DFT results

At the PBEsol ΔSCF on r²SCAN+rVV10 geometries level, a surface Ni atom (bonded to 4 Si, and to F of the adsorbate; 0.1 Å above the adsorbate-free surface's top heavy atom) beside intact adsorbed SF4 on bare NiSi(010), in the setting Pnma, whose b is the shortest axis (coverage 0.89 per nm²) (remark: its lab check passed, but had no case like this; the thin slab distorts; the surface is metastable, as it has a lower form; at best metastable, as a reacted form is lower) shows a Ni 2p3/2 binding energy shift relative to the substrate peak of -0.91 eV.